According to r2SCAN+rVV10, orthorhombic PbLiNaCl₄ (space group Imma) has an electrons per atom (filled shells, Pb 6s) of 2.0, a band centre from the valence band top (filled shells, Pb 6s) of -5.93 eV, an electrons per atom (filled shells, Pb 6p) of 1.3, an electrons per atom (filled shells, Cl 3p) of 5.6 and a band centre from the valence band top (filled shells, Cl 3p) of -1.93 eV.
According to DFT-r2SCAN, monoclinic Ti₅HfC₆ (space group C2/m) has an electrons per atom (filled shells, Hf 5d) of 2.9, an electrons per atom (filled shells, Ti 3d) of 2.7, an electrons per atom (filled shells, C 2p) of 3.3 and a band centre from the Fermi level (filled shells, C 2p) of -3.00 eV.
According to r2SCAN+rVV10, triclinic PdCsHBr₆ (space group P-1) has an electrons per atom (filled shells, Br 4p) of 5.3 and a band centre from the valence band top (filled shells, Br 4p) of -1.85 eV.
At the r2SCAN+rVV10 level, C12H18CdN2O6 (space group C2/c) shows an electrons per atom (filled shells, N 2p) of 3.3, a band centre from the valence band top (filled shells, N 2p) of -4.59 eV, an electrons per atom (filled shells, H 1s) of 0.7, a band centre from the valence band top (filled shells, H 1s) of -4.71 eV, an electrons per atom (filled shells, Cd 4d) of 10 and a band centre from the valence band top (filled shells, Cd 4d) of -6.20 eV.
According to r2SCAN+rVV10, orthorhombic BiCs₅H₂ (space group Cmcm) has an electrons per atom (filled shells, H 1s) of 1.6 and a band centre from the valence band top (filled shells, H 1s) of -2.27 eV.
According to DFT-r2SCAN, tetragonal Au₅As (space group P4/mmm) has an electrons per atom (filled shells, Au 5d) of 9.7, a band centre from the Fermi level (filled shells, Au 5d) of -4.26 eV, an electrons per atom (filled shells, As 4s) of 1.9, a band centre from the Fermi level (filled shells, As 4s) of -10.69 eV, an electrons per atom (filled shells, As 4p) of 3.3 and a band centre from the Fermi level (filled shells, As 4p) of -3.98 eV.
According to DFT-r2SCAN, tetragonal Mo₂W₄VNb (space group P-4m2) has an electrons per atom (filled shells, Mo 4d) of 5.3 and a band centre from the Fermi level (filled shells, Mo 4d) of -2.55 eV.
At the DFT-r2SCAN level, tetragonal InPdRhTi (space group I-4m2) shows an electrons per atom (filled shells, In 5s) of 1.1, a band centre from the Fermi level (filled shells, In 5s) of -6.77 eV, an electrons per atom (filled shells, In 5p) of 2.4 and a band centre from the Fermi level (filled shells, In 5p) of -3.54 eV.
At the r2SCAN+rVV10 level, orthorhombic Au₂Y₅Te₂ (space group Cmce) shows an electrons per atom (filled shells, Te 5p) of 4.6 and a band centre from the Fermi level (filled shells, Te 5p) of -4.04 eV.
At the DFT-r2SCAN level, trigonal Sn₂Au₃PdLa₂ (space group P3m1) shows an electrons per atom (filled shells, Au 5d) of 9.6, a band centre from the Fermi level (filled shells, Au 5d) of -4.76 eV, an electrons per atom (filled shells, Sn 5s) of 1.5, a band centre from the Fermi level (filled shells, Sn 5s) of -7.40 eV, an electrons per atom (filled shells, Sn 5p) of 2.9 and a band centre from the Fermi level (filled shells, Sn 5p) of -2.60 eV.
At the DFT-r2SCAN level, delta-magnesium borohydride shows an electrons per atom (filled shells, B 2p) of 2.9, a band centre from the valence band top (filled shells, B 2p) of -1.21 eV, an electrons per atom (filled shells, H 1s) of 1.0 and a band centre from the valence band top (filled shells, H 1s) of -2.53 eV.
According to DFT-r2SCAN, orthorhombic CuScY (space group Pnma) has an electrons per atom (filled shells, Y 4d) of 2.2, a band centre from the Fermi level (filled shells, Y 4d) of -1.42 eV, an electrons per atom (filled shells, Sc 3d) of 1.9, a band centre from the Fermi level (filled shells, Sc 3d) of -1.22 eV, an electrons per atom (filled shells, Cu 3d) of 9.6 and a band centre from the Fermi level (filled shells, Cu 3d) of -3.33 eV.
According to DFT-r2SCAN, trigonal CdMgS₂ (space group P3m1) has an electrons per atom (filled shells, Cd 4d) of 10, a band centre from the valence band top (filled shells, Cd 4d) of -7.62 eV, an electrons per atom (filled shells, S 3p) of 5.3 and a band centre from the valence band top (filled shells, S 3p) of -1.82 eV.
At the DFT-r2SCAN level, tetragonal ZnSr₂SbO₆ (space group I4/m) shows an electrons per atom (filled shells, Zn 3d) of 9.9, a band centre from the Fermi level (filled shells, Zn 3d) of -4.50 eV, an electrons per atom (filled shells, Sb 5s) of 0.6, a band centre from the Fermi level (filled shells, Sb 5s) of -7.72 eV, an electrons per atom (filled shells, Sb 5p) of 1.0 and a band centre from the Fermi level (filled shells, Sb 5p) of -4.28 eV.
At the DFT-r2SCAN level, rhombohedral Rb₃H₆TeO₆Cl₃ (space group R-3c) shows an electrons per atom (filled shells, Rb 4p) of 6.0, a band centre from the valence band top (filled shells, Rb 4p) of -8.09 eV, an electrons per atom (filled shells, H 1s) of 0.3, a band centre from the valence band top (filled shells, H 1s) of -5.63 eV, an electrons per atom (filled shells, Te 5s) of 0.8 and a band centre from the valence band top (filled shells, Te 5s) of -10.32 eV.
At the r2SCAN+U level, tetragonal NpCaNa₂F₈ (space group I-4m2) shows an electrons per atom (filled shells, Np 6d) of 1.1, a band centre from the valence band top (filled shells, Np 6d) of -4.38 eV, an electrons per atom (filled shells, Np 5f) of 3.6, a band centre from the valence band top (filled shells, Np 5f) of -0.64 eV, an electrons per atom (filled shells, F 2p) of 5.6 and a band centre from the valence band top (filled shells, F 2p) of -3.29 eV.
At the DFT-r2SCAN level, monoclinic InIr₂Y₄Ge₄ (space group C2/m) shows an electrons per atom (filled shells, Y 4d) of 2.1, a band centre from the Fermi level (filled shells, Y 4d) of -2.59 eV, an electrons per atom (filled shells, Ir 5d) of 8.1, a band centre from the Fermi level (filled shells, Ir 5d) of -3.13 eV, an electrons per atom (filled shells, In 5s) of 1.1 and a band centre from the Fermi level (filled shells, In 5s) of -6.09 eV.
At the DFT-r2SCAN level, tetragonal In₃MgBa₂Ge₄ (space group P-4m2) shows an electrons per atom (filled shells, Ba 5p) of 6.0, a band centre from the Fermi level (filled shells, Ba 5p) of -14.45 eV, an electrons per atom (filled shells, In 5s) of 1.2, a band centre from the Fermi level (filled shells, In 5s) of -6.26 eV, an electrons per atom (filled shells, In 5p) of 2.1 and a band centre from the Fermi level (filled shells, In 5p) of -4.19 eV.
According to DFT-r2SCAN, monoclinic Sn₂MnNa₂S₆ (space group C2/m) has an electrons per atom (filled shells, Mn 3d) of 5.3, a band centre from the valence band top (filled shells, Mn 3d) of -2.63 eV, an electrons per atom (filled shells, Sn 5s) of 1.2, a band centre from the valence band top (filled shells, Sn 5s) of -8.44 eV, an electrons per atom (filled shells, Sn 5p) of 2.0 and an electrons per atom (filled shells, S 3p) of 4.8.
At the r2SCAN+rVV10 level, rhombohedral CrInTe₂ (space group R-3m) shows an electrons per atom (filled shells, In 5s) of 1.6, a band centre from the Fermi level (filled shells, In 5s) of -4.43 eV, an electrons per atom (filled shells, In 5p) of 1.4, an electrons per atom (filled shells, Cr 3d) of 4.8, a band centre from the Fermi level (filled shells, Cr 3d) of -2.51 eV and an electrons per atom (filled shells, Te 5s) of 1.7.
According to DFT-r2SCAN, trigonal WVC (space group P3m1) has an electrons per atom (filled shells, V 3d) of 3.8, a band centre from the Fermi level (filled shells, V 3d) of -2.71 eV, an electrons per atom (filled shells, W 5d) of 4.8, a band centre from the Fermi level (filled shells, W 5d) of -3.64 eV, an electrons per atom (filled shells, C 2p) of 3.3 and a band centre from the Fermi level (filled shells, C 2p) of -5.48 eV.
At the DFT-r2SCAN level, orthorhombic SnVNb₆ (space group Cmmm) shows an electrons per atom (filled shells, Nb 4d) of 4.3, a band centre from the Fermi level (filled shells, Nb 4d) of -1.80 eV, an electrons per atom (filled shells, V 3d) of 3.9, a band centre from the Fermi level (filled shells, V 3d) of -1.05 eV, an electrons per atom (filled shells, Sn 5s) of 1.2 and a band centre from the Fermi level (filled shells, Sn 5s) of -8.45 eV.
At the DFT-r2SCAN level, WCo5Ga4 (space group P4/mmm) shows an electrons per atom (filled shells, W 5d) of 5.0, a band centre from the Fermi level (filled shells, W 5d) of -3.22 eV, an electrons per atom (filled shells, Co 3d) of 7.9, a band centre from the Fermi level (filled shells, Co 3d) of -2.29 eV, an electrons per atom (filled shells, Ga 4s) of 1.0 and a band centre from the Fermi level (filled shells, Ga 4s) of -7.98 eV.
According to r2SCAN+rVV10, Cs3LiNp3Se8 (space group R-3m) has an electrons per atom (filled shells, Cs 5p) of 6.0, a band centre from the valence band top (filled shells, Cs 5p) of -8.50 eV, an electrons per atom (filled shells, Np 6d) of 2.3, an electrons per atom (filled shells, Np 5f) of 3.9, a band centre from the valence band top (filled shells, Np 5f) of -0.79 eV and an electrons per atom (filled shells, Se 4p) of 4.6.
At the r2SCAN+U level, monoclinic Ti₂Ni₃Te₃O₁₆ (space group Cm) shows an electrons per atom (filled shells, Te 5p) of 1.3, a band centre from the valence band top (filled shells, Te 5p) of -6.69 eV, an electrons per atom (filled shells, O 2p) of 4.9 and a band centre from the valence band top (filled shells, O 2p) of -3.56 eV.
According to DFT-r2SCAN, tetragonal AlPdBaSi₂ (space group I-4m2) has an electrons per atom (filled shells, Si 3p) of 3.2 and a band centre from the Fermi level (filled shells, Si 3p) of -3.04 eV.
According to DFT-r2SCAN, HfCuGaGe (space group P4/nmm) has an electrons per atom (filled shells, Hf 5d) of 3.2, a band centre from the Fermi level (filled shells, Hf 5d) of -2.56 eV, an electrons per atom (filled shells, Cu 3d) of 9.7, a band centre from the Fermi level (filled shells, Cu 3d) of -3.56 eV, an electrons per atom (filled shells, Ga 4s) of 1.1 and a band centre from the Fermi level (filled shells, Ga 4s) of -6.12 eV.
According to DFT-r2SCAN, NaInCl2F2 (space group P2/c) has an electrons per atom (filled shells, F 2p) of 5.7 and a band centre from the valence band top (filled shells, F 2p) of -2.18 eV.
At the DFT-r2SCAN level, tetragonal HfGaS (space group P4/nmm) shows an electrons per atom (filled shells, Ga 4s) of 1.0, a band centre from the Fermi level (filled shells, Ga 4s) of -6.43 eV, an electrons per atom (filled shells, Ga 4p) of 2.2, a band centre from the Fermi level (filled shells, Ga 4p) of -3.10 eV, an electrons per atom (filled shells, Hf 5d) of 2.9 and an electrons per atom (filled shells, S 3p) of 4.6.
According to DFT-r2SCAN, AlPO4 (space group P21) has an electrons per atom (filled shells, Al 3p) of 0.7, a band centre from the valence band top (filled shells, Al 3p) of -4.39 eV, an electrons per atom (filled shells, P 3p) of 1.1, a band centre from the valence band top (filled shells, P 3p) of -5.21 eV, an electrons per atom (filled shells, O 2p) of 5.1 and a band centre from the valence band top (filled shells, O 2p) of -2.70 eV.
At the r2SCAN+rVV10 level, C15H9F5N2O (space group P-1) shows an electrons per atom (filled shells, C 2p) of 2.5, a band centre from the valence band top (filled shells, C 2p) of -5.52 eV, an electrons per atom (filled shells, H 1s) of 0.7, a band centre from the valence band top (filled shells, H 1s) of -5.87 eV, an electrons per atom (filled shells, O 2p) of 4.1 and a band centre from the valence band top (filled shells, O 2p) of -4.76 eV.
At the DFT-r2SCAN level, orthorhombic Al₃IrZr₃ (space group Cmcm) shows an electrons per atom (filled shells, Zr 4d) of 3.1, a band centre from the Fermi level (filled shells, Zr 4d) of -1.73 eV, an electrons per atom (filled shells, Ir 5d) of 8.1, a band centre from the Fermi level (filled shells, Ir 5d) of -3.27 eV, an electrons per atom (filled shells, Al 3p) of 2.3 and a band centre from the Fermi level (filled shells, Al 3p) of -2.88 eV.